Within r2SCAN+rVV10, tetragonal UCs2O4(001) surface [I4/mmm, tetragonal] is found to have a surface energy γ of 0.21 J/m^2. The (10-17) surface plane of calcite (CaCO3) was studied in r2SCAN meta-GGA (remark: perhaps lowered by a distortion), where its surface energy γ equals 0.60 J/m^2. Measurements on CaCO3 (R-3c) find a surface energy of 0.23 J/m² (single crystal, 298 K). tetragonal GaIn2Os(111) surface [P4_2/mnm, tetragonal] was studied in r2SCAN+rVV10 (remark: may be polar), where its surface energy γ equals 1.41 J/m^2. inverse spinel Ga2CoO4(110) surface [Imma, orthorhombic] was studied in r2SCAN meta-GGA, where its surface energy γ equals 1.43 J/m^2.